Relaxed structures from a DFT study of InAlP2 (P-4m2) with Sn on 6.25% of the Al sites (6.8×10²⁰ cm⁻³); ordered alloy, periodic array of neutral dopants, at the undoped r2SCAN lattice

They can include metastable forms, forms that only their symmetry keeps from distorting, and reference structures, such as a clean host or a free molecule. Many lattices were held, and may come from another functional.

A doped cell (15 Al, 16 In, 32 P and 1 Sn atoms, net moment 0.9 μB), relaxed in r2SCAN on the undoped crystal's lattice:
64
Lattice="0 0 -11.3876 8.0328 8.0328 5.6938 8.0328 -8.0328 -5.6938" pbc="T T T"
P 7.868 -6.024 -15.647
Sn 10.042 -6.011 -14.205
P 6.034 -4.022 -12.931
P 10.04 -3.804 -12.8
In 4.019 -4.014 -11.388
In 7.998 -3.984 -11.332
P 4.182 2.008 -9.955
P 8.033 -6.022 -9.826
P 4.007 -2 -9.842
P 8.016 -1.976 -9.801
P 12.066 -1.975 -9.802
P 8.059 2.011 -9.835
P 12.024 2.011 -9.835
Al 10.041 -6.021 -8.54
Al 6.001 -1.984 -8.537
Al 10.041 -1.993 -8.534
Al 14.081 -1.983 -8.536
Al 6.074 2.011 -8.541
Al 10.041 2.012 -8.534
Al 14.008 2.011 -8.54
P 6.001 -4.001 -7.271
P 10.041 -4.011 -7.255
P 6.014 0.013 -7.237
P 10.041 0.007 -7.237
P 14.067 0.014 -7.236
P 6.014 4.011 -7.238
P 10.04 4.017 -7.238
P 2.008 -0.19 -7.12
In 4.016 -4.016 -5.693
In 8.012 -3.982 -5.738
In 12.072 -3.983 -5.739
In 8.029 0.003 -5.694
In 12.052 0.003 -5.694
In 8.029 4.018 -5.695
In 4.047 -0.023 -5.644
In 16.035 -0.023 -5.644
In 4.05 4.05 -5.639
P 4.031 -2.032 -4.112
P 8.043 -2.01 -4.148
P 12.038 -2.011 -4.148
P 4.016 2.012 -4.133
P 8.033 2.011 -4.147
P 12.048 2.011 -4.148
P 8.041 6.032 -4.149
Al 6.032 2.011 -2.85
Al 10.041 2.015 -2.853
Al 14.049 2.011 -2.851
Al 6.047 -2.026 -2.846
Al 14.034 -2.025 -2.845
Al 10.041 -1.937 -2.843
Al 10.04 5.964 -2.847
P 2.007 0.001 -1.562
P 6.05 -0.012 -1.579
P 14.032 -0.011 -1.578
P 6.049 4.033 -1.578
P 10.041 0.041 -1.548
P 10.041 3.987 -1.547
In 4.038 -0.032 -0.047
In 8.034 0.006 0.001
In 12.047 0.006 0.002
In 8.034 4.017 0.001
P 8.017 6 1.583
Al 10.041 6.017 2.852
In 8.011 8.002 5.648
